Calculated properties

Sr$_{2}$ZrPdO$_{6}$ (Fm$\bar{3}$m, No. 225) by DFT (PBEsol) -> arithmetic mean of the Voigt and Reuss shear moduli 91.92 GPa, E$_{VRH}$ 234.2 GPa, elastic stiffness coefficient c$_{11}$ 360.4 GPa, elastic stiffness coefficient c$_{12}$ 78.70 GPa, elastic stiffness coefficient c$_{44}$ 68.62 GPa, highest zone-center phonon frequency of the computed cell 820.4 cm^-1
MoNiCuAl (F$\bar{4}$3m, No. 216) by EAM (force field) -> arithmetic mean of the Voigt and Reuss shear moduli 38.19 GPa, E$_{VRH}$ 103.1 GPa, elastic stiffness coefficient c$_{11}$ 137.3 GPa, elastic stiffness coefficient c$_{12}$ 103.4 GPa, elastic stiffness coefficient c$_{44}$ 65.25 GPa, ν$_{VRH}$ 0.350
Ag$_{2}$Ni$_{5}$ (I4/mmm, No. 139) by MACE-MPA-0 (machine-learned potential) -> arithmetic mean of the Voigt and Reuss shear moduli 46.34 GPa, E$_{VRH}$ 126.0 GPa, elastic stiffness coefficient c$_{11}$ 230.3 GPa, elastic stiffness coefficient c$_{12}$ 88.80 GPa, elastic stiffness coefficient c$_{13}$ 140.7 GPa, elastic stiffness coefficient c$_{33}$ 154.9 GPa
LiAgS (F$\bar{4}$3m, No. 216) by PET-OMAD-S (machine-learned potential) -> arithmetic mean of the Voigt and Reuss shear moduli 17.79 GPa, E$_{VRH}$ 48.19 GPa, elastic stiffness coefficient c$_{11}$ 77.23 GPa, elastic stiffness coefficient c$_{12}$ 44.07 GPa, elastic stiffness coefficient c$_{44}$ 18.65 GPa, ν$_{VRH}$ 0.354
Ga$_{3}$AlAs$_{2}$Sb$_{2}$ (P3m1, No. 156) by DFT (LDA) -> arithmetic mean of the Voigt and Reuss shear moduli 36.14 GPa, E$_{VRH}$ 91.09 GPa, elastic stiffness coefficient c$_{11}$ 115.6 GPa, elastic stiffness coefficient c$_{12}$ 44.04 GPa, elastic stiffness coefficient c$_{13}$ 28.35 GPa, elastic stiffness coefficient c$_{33}$ 137.1 GPa
Pb$_{2}$Ge$_{3}$C (Cm, No. 8) by PET-OMAD-S (machine-learned potential) -> arithmetic mean of the Voigt and Reuss shear moduli 24.40 GPa, E$_{VRH}$ 64.11 GPa, ν$_{VRH}$ 0.314, polycrystalline P-wave velocity 3.462 km s⁻¹, aggregate shear-wave velocity V$_{S}$ 1.803 km s⁻¹, Θ$_{D}$ (elastic) 208.9 K
YAgOS (R-3m) by MACE-MPA-0 (machine-learned potential) -> arithmetic mean of the Voigt and Reuss shear moduli 35.56 GPa, E$_{VRH}$ 92.98 GPa, elastic stiffness coefficient c$_{11}$ 123.0 GPa, elastic stiffness coefficient c$_{12}$ 59.90 GPa, elastic stiffness coefficient c$_{13}$ 63.31 GPa, elastic stiffness coefficient c$_{33}$ 105.5 GPa
MgCd$_{5}$Zn$_{4}$Sn$_{2}$ (I4/mmm, No. 139) by PET-OMAD-S (machine-learned potential) -> arithmetic mean of the Voigt and Reuss shear moduli 13.15 GPa, E$_{VRH}$ 36.79 GPa, highest zone-center phonon frequency of the computed cell 217.5 cm^-1, ν$_{VRH}$ 0.399, polycrystalline P-wave velocity 3.199 km s⁻¹, aggregate shear-wave velocity V$_{S}$ 1.312 km s⁻¹
BaSrNb$_{4}$O$_{12}$ (SBN50) (P2/m, No. 10) by PBE0-1/3 -> arithmetic mean of the Voigt and Reuss shear moduli 61.71 GPa, E$_{VRH}$ 159.9 GPa, highest zone-center phonon frequency of the computed cell 886.7 cm^-1, ν$_{VRH}$ 0.296, polycrystalline P-wave velocity 6.263 km s⁻¹, aggregate shear-wave velocity V$_{S}$ 3.374 km s⁻¹
LiSbS (P21/m) by MACE-MPA-0 (machine-learned potential) -> arithmetic mean of the Voigt and Reuss shear moduli 11.13 GPa, E$_{VRH}$ 28.70 GPa, ν$_{VRH}$ 0.289, polycrystalline P-wave velocity 3.224 km s⁻¹, aggregate shear-wave velocity V$_{S}$ 1.754 km s⁻¹, Θ$_{D}$ (elastic) 200.3 K
InGaAlAs$_{3}$ (P3m1, No. 156) by GFN1-xTB (tight binding) -> arithmetic mean of the Voigt and Reuss shear moduli 17.48 GPa, E$_{VRH}$ 47.83 GPa, elastic stiffness coefficient c$_{11}$ 92.26 GPa, elastic stiffness coefficient c$_{12}$ 45.73 GPa, elastic stiffness coefficient c$_{13}$ 42.60 GPa, elastic stiffness coefficient c$_{33}$ 96.84 GPa
TiV$_{5}$Al$_{2}$C$_{4}$ (P3m1, No. 156) by PET-OMAD-S (machine-learned potential) -> arithmetic mean of the Voigt and Reuss shear moduli 127.8 GPa, E$_{VRH}$ 311.3 GPa, elastic stiffness coefficient c$_{11}$ 345.4 GPa, elastic stiffness coefficient c$_{12}$ 94.35 GPa, elastic stiffness coefficient c$_{13}$ 112.9 GPa, elastic stiffness coefficient c$_{33}$ 321.2 GPa
Ti$_{2}$Au$_{3}$Ag (P4mm, No. 99) by PET-OMat-S (machine-learned potential) -> arithmetic mean of the Voigt and Reuss shear moduli 34.16 GPa, E$_{VRH}$ 94.70 GPa, elastic stiffness coefficient c$_{11}$ 152.3 GPa, elastic stiffness coefficient c$_{12}$ 148.5 GPa, elastic stiffness coefficient c$_{13}$ 101.3 GPa, elastic stiffness coefficient c$_{33}$ 247.9 GPa
RbKAuSb (P2$_{1}$/m, No. 11) by DFT (PBEsol) -> arithmetic mean of the Voigt and Reuss shear moduli 8.27 GPa, E$_{VRH}$ 21.53 GPa, ν$_{VRH}$ 0.301, polycrystalline P-wave velocity 2.336 km s⁻¹, aggregate shear-wave velocity V$_{S}$ 1.245 km s⁻¹
Li3Lu2ScSe6 (P-31m) by MACE-MPA-0 (machine-learned potential) -> arithmetic mean of the Voigt and Reuss shear moduli 25.17 GPa, E$_{VRH}$ 63.17 GPa, elastic stiffness coefficient c$_{11}$ 97.40 GPa, elastic stiffness coefficient c$_{12}$ 29.29 GPa, elastic stiffness coefficient c$_{13}$ 11.00 GPa, elastic stiffness coefficient c$_{33}$ 91.29 GPa
Zr2Pt2GeSi (R3m) by PET-OMat-S (machine-learned potential) -> arithmetic mean of the Voigt and Reuss shear moduli 61.59 GPa, E$_{VRH}$ 162.7 GPa, elastic stiffness coefficient c$_{11}$ 239.8 GPa, elastic stiffness coefficient c$_{12}$ 111.9 GPa, elastic stiffness coefficient c$_{13}$ 103.2 GPa, elastic stiffness coefficient c$_{33}$ 245.0 GPa
LaTi$_{2}$Si$_{2}$N (I4/mmm, No. 139) by SevenNet-l3i5 (machine-learned potential) -> arithmetic mean of the Voigt and Reuss shear moduli 37.96 GPa, E$_{VRH}$ 103.3 GPa, elastic stiffness coefficient c$_{11}$ 132.1 GPa, elastic stiffness coefficient c$_{12}$ 114.3 GPa, elastic stiffness coefficient c$_{13}$ 92.67 GPa, elastic stiffness coefficient c$_{33}$ 295.6 GPa
LiMgHgAs (F$\bar{4}$3m, No. 216) by PET-OMat-S (machine-learned potential) -> arithmetic mean of the Voigt and Reuss shear moduli 12.14 GPa, E$_{VRH}$ 33.59 GPa, elastic stiffness coefficient c$_{11}$ 91.67 GPa, elastic stiffness coefficient c$_{12}$ 26.20 GPa, elastic stiffness coefficient c$_{44}$ 5.31 GPa, ν$_{VRH}$ 0.383
LaCaCu$_{2}$Ga$_{2}$ (P$\bar{3}$m1, No. 164) by PET-OMAD-S (machine-learned potential) (remark: doubtful: it relaxed to a cell whose proportions differ from the given one's by over 8%) -> arithmetic mean of the Voigt and Reuss shear moduli 19.77 GPa, E$_{VRH}$ 52.92 GPa, elastic stiffness coefficient c$_{11}$ 110.2 GPa, elastic stiffness coefficient c$_{12}$ 59.33 GPa, elastic stiffness coefficient c$_{13}$ 47.26 GPa, elastic stiffness coefficient c$_{33}$ 45.51 GPa
RbAgZnSe2 (Cmme) by DFT (PBEsol) -> arithmetic mean of the Voigt and Reuss shear moduli 6.39 GPa, E$_{VRH}$ 17.38 GPa, ν$_{VRH}$ 0.360, polycrystalline P-wave velocity 2.384 km s⁻¹, aggregate shear-wave velocity V$_{S}$ 1.115 km s⁻¹, Θ$_{D}$ (elastic) 124.7 K
beta-Mg2P2O7 (C2/m) by DFT (PBEsol) -> arithmetic mean of the Voigt and Reuss shear moduli 67.32 GPa, E$_{VRH}$ 171.3 GPa, ν$_{VRH}$ 0.273, polycrystalline P-wave velocity 8.271 km s⁻¹, aggregate shear-wave velocity V$_{S}$ 4.625 km s⁻¹
Cd$_{3}$Mg$_{2}$S$_{3}$Se$_{2}$ (R3m, No. 160) by PET-OMat-S (machine-learned potential) -> arithmetic mean of the Voigt and Reuss shear moduli 16.95 GPa, E$_{VRH}$ 45.64 GPa, elastic stiffness coefficient c$_{11}$ 77.14 GPa, elastic stiffness coefficient c$_{12}$ 38.23 GPa, elastic stiffness coefficient c$_{13}$ 33.18 GPa, elastic stiffness coefficient c$_{33}$ 82.59 GPa
YHSe$_{2}$ (P2$_{1}$/m, No. 11) by PET-OMAD-S+D3(BJ) (machine-learned potential) -> arithmetic mean of the Voigt and Reuss shear moduli 16.25 GPa, E$_{VRH}$ 41.72 GPa, ν$_{VRH}$ 0.283
Mg$_{2}$NiGa$_{3}$ (Pmm2, No. 25) by PET-OMat-S (machine-learned potential) -> arithmetic mean of the Voigt and Reuss shear moduli 16.38 GPa, E$_{VRH}$ 45.19 GPa, ν$_{VRH}$ 0.380, polycrystalline P-wave velocity 4.058 km s⁻¹, aggregate shear-wave velocity V$_{S}$ 1.788 km s⁻¹, Θ$_{D}$ (elastic) 233.3 K
Sr$_{3}$ZnN$_{2}$O (P4/mmm, No. 123) by PET-OMAD-S (machine-learned potential) -> arithmetic mean of the Voigt and Reuss shear moduli 42.83 GPa, E$_{VRH}$ 107.9 GPa, elastic stiffness coefficient c$_{11}$ 127.2 GPa, elastic stiffness coefficient c$_{12}$ 41.13 GPa, elastic stiffness coefficient c$_{13}$ 36.29 GPa, elastic stiffness coefficient c$_{33}$ 202.9 GPa
Ba$_{2}$TaSnO$_{6}$ (Fm$\bar{3}$m, No. 225) by MACE-MPA-0 (machine-learned potential) -> arithmetic mean of the Voigt and Reuss shear moduli 62.17 GPa, E$_{VRH}$ 151.8 GPa, elastic stiffness coefficient c$_{11}$ 178.1 GPa, elastic stiffness coefficient c$_{12}$ 47.18 GPa, elastic stiffness coefficient c$_{44}$ 60.08 GPa, ν$_{VRH}$ 0.221
Sn$_{2}$Zn$_{2}$Se$_{3}$Te (C2, No. 5) by MACE-MPA-0 (machine-learned potential) (remark: doubtful: it relaxed to a cell whose proportions differ from the given one's by over 8%) -> arithmetic mean of the Voigt and Reuss shear moduli 8.92 GPa, E$_{VRH}$ 23.14 GPa, ν$_{VRH}$ 0.297, polycrystalline P-wave velocity 2.420 km s⁻¹, aggregate shear-wave velocity V$_{S}$ 1.301 km s⁻¹, Θ$_{D}$ (elastic) 141.0 K
VCoSi (F$\bar{4}$3m, No. 216) by PET-OMat-S (machine-learned potential) -> arithmetic mean of the Voigt and Reuss shear moduli 95.16 GPa, E$_{VRH}$ 244.8 GPa, elastic stiffness coefficient c$_{11}$ 314.6 GPa, elastic stiffness coefficient c$_{12}$ 128.7 GPa, elastic stiffness coefficient c$_{44}$ 96.67 GPa, ν$_{VRH}$ 0.286
CaMoAsO$_{6}$ (P312, No. 149) by DFT (PBEsol) (remark: doubtful) -> arithmetic mean of the Voigt and Reuss shear moduli 47.89 GPa, E$_{VRH}$ 125.1 GPa, elastic stiffness coefficient c$_{11}$ 247.2 GPa, elastic stiffness coefficient c$_{12}$ 129.6 GPa, elastic stiffness coefficient c$_{13}$ 52.68 GPa, elastic stiffness coefficient c$_{33}$ 114.4 GPa
Mo$_{3}$Co (Pm$\bar{3}$n, No. 223) by MACE-MPA-0 (machine-learned potential) -> arithmetic mean of the Voigt and Reuss shear moduli 90.81 GPa, E$_{VRH}$ 243.9 GPa, elastic stiffness coefficient c$_{11}$ 432.0 GPa, elastic stiffness coefficient c$_{12}$ 173.0 GPa, elastic stiffness coefficient c$_{44}$ 71.37 GPa, ν$_{VRH}$ 0.343
Mg$_{2}$Pd$_{3}$As (R$\bar{3}$m, No. 166) by SevenNet-0 (machine-learned potential) -> arithmetic mean of the Voigt and Reuss shear moduli 26.47 GPa, E$_{VRH}$ 73.12 GPa, elastic stiffness coefficient c$_{11}$ 134.6 GPa, elastic stiffness coefficient c$_{12}$ 75.03 GPa, elastic stiffness coefficient c$_{13}$ 82.05 GPa, elastic stiffness coefficient c$_{33}$ 190.8 GPa
TaMnIrAl (F$\bar{4}$3m, No. 216) by MACE-MPA-0 (machine-learned potential) -> arithmetic mean of the Voigt and Reuss shear moduli 89.08 GPa, E$_{VRH}$ 237.2 GPa, elastic stiffness coefficient c$_{11}$ 306.8 GPa, elastic stiffness coefficient c$_{12}$ 198.7 GPa, elastic stiffness coefficient c$_{44}$ 124.5 GPa, ν$_{VRH}$ 0.332